Computed values

gas-phase ligand-exchange reaction RhHCl2 + AlH3 → RhH2Cl + AlH2Cl by ωB97X-D3(BJ) => Rh–Cl bond distance (reacting bond, first reactant) 2.19 Å, BO_Mayer(Rh–Cl) of the reacting bond in reactant 1 1.07, Hirshfeld charge of Rh in the first reactant 0.44 e, reacting Al-H bond distance in reactant 2 1.59 Å, Al–H Mayer bond order in the second reactant (reacting bond) 0.95, Hirshfeld charge on Al in the second reactant 0.49 e